| Crystal | System | Theory | Remark | Result |
|---|---|---|---|---|
| V at the Σ5 (310)[001] symmetric tilt grain boundary in bcc Mo | substituting for Mo 2.1 Å from the boundary plane, one solute atom per 0.78 nm² | r2SCAN meta-GGA | this method missed its lab check | segregation energy ΔE<sub>seg</sub> from a bulk Mo substitutional site (negative if bound) 0.14 eV |
| Co at the Mo(110)/Si-terminated 3C-SiC(111) coincidence interface | most stable interstitial site, one solute atom per 0.84 nm², matched at 6:5 surface cells, rotated by 19.5°, SiC strained by 2.3% and 0.2% | r2SCAN meta-GGA | not checked against measurements; an idealized interface, with no sites tried inside the SiC | segregation energy ΔE<sub>seg</sub> from a bulk Mo substitutional site (negative if bound) -0.08 eV |
| Sn at the coincidence interface of Mo(110) with Ta-terminated WC-type TaN(0001) | one solute atom per 1.05 nm², matched at 15:14 surface cells, rotated by 0.4°, TaN strained by 1.4% and -0.7% | RPBE | not checked against measurements; an idealized interface, with no sites tried inside the TaN | solute segregation energy to the lowest-energy site from a substitutional site in bulk Mo (negative if bound) -0.40 eV |
| Ag at the coincidence interface of Mo(110) with Ti(0001) | one solute atom per 1.05 nm², matched at 15:14 surface cells, rotated by 0.4°, Ti strained by 1.4% and -0.6% | r2SCAN meta-GGA | not checked against measurements; an idealized interface, with no sites tried inside the Ti; the partner has distorted; a lower, rearranged form isn't counted | solute segregation energy to the lowest-energy site from a substitutional site in bulk Mo (negative if bound) -0.72 eV |
| Mg at the coincidence interface of Mo(001) with TiN(001) | substituting for Mo 3.0 Å from the interface plane, one solute atom per 0.79 nm², matched at 8:9 surface cells, rotated by 45°, TiN strained by -0.7% and -0.7% | r2SCAN meta-GGA | not checked against measurements; an idealized interface, with no sites tried inside the TiN | segregation energy ΔE<sub>seg</sub> from a bulk Mo substitutional site (negative if bound) -0.14 eV |